Simulation summary

Q: What does PBEsol give for S-site P in WC-type hafnium monosulfide (space group P-6m2) (1 in 18)?
A: The density of states within about 0.4 eV of the Fermi level is 0.212 states/eV per atom.